Calculated properties

Calculations on In2Se3 (R-3m) (on the lattice of In2S3) with rev-vdW-DF2 yield a density of states within about 0.2 eV of the Fermi level of 0.156 states/eV per atom. Calculations on hexagonal ZrTaSi (P-62m) with DFT-LDA yield a density of states within about 0.2 eV of the Fermi level of 0.937 states/eV per atom. With DFT (PBEsol), we obtain for rhombohedral CaLa2RhO6 (R-3) a density of states within about 0.2 eV of the Fermi level of 0.534 states/eV per atom, a spin polarisation near the Fermi level of -84.45 %, a shear modulus (Hill average) of 44.24 GPa, a Young's modulus (Hill average) of 118.5 GPa, an elastic constant C11 of 217.7 GPa and an elastic constant C12 of 102.8 GPa. With rev-vdW-DF2, we obtain for orthorhombic Zr2BC (Cmcm) a density of states within about 0.2 eV of the Fermi level of 0.357 states/eV per atom. Calculations on tetragonal Hf5Sb4 (I4/m) with HSE06 hybrid DFT yield a density of states within about 0.2 eV of the Fermi level of 0.681 states/eV per atom. With LAK, we obtain for cubic Ba2FePbO6 (Fm-3m) (remark: not the ground state) a density of states within about 0.2 eV of the Fermi level of 0.118 states/eV per atom, a spin polarisation near the Fermi level of 95.83 % and a largest spin moment on one atom of 3.523 μB. Calculations on InBAs2 (P3m1) with HSE06 hybrid DFT yield a density of states within about 0.2 eV of the Fermi level of 0.052 states/eV per atom. With DFT (PBEsol), we obtain for orthorhombic Ga3AlNBi3 (Pmm2) a density of states within about 0.2 eV of the Fermi level of 0.464 states/eV per atom. Calculations on Ta4AuC2As (P-6m2) (+1.6% biaxial strain in the (0001) plane) with optB86b-vdW yield a density of states within about 0.2 eV of the Fermi level of 0.319 states/eV per atom. With WC, we obtain for orthorhombic VIrRhCo (Pmmm) (under 4 GPa) a density of states within about 0.2 eV of the Fermi level of 0.614 states/eV per atom and a mean Fermi velocity of 4.133 10⁵ m/s. Calculations on Sc4Po3Te (Pm-3m) with mBEEF yield a density of states within about 0.2 eV of the Fermi level of 0.849 states/eV per atom. With HSE06 hybrid DFT, we obtain for orthorhombic Co2PtNi4 (Imm2) a density of states within about 0.2 eV of the Fermi level of 0.315 states/eV per atom, a spin polarisation near the Fermi level of -30.82 % and a largest spin moment on one atom of 2.224 μB.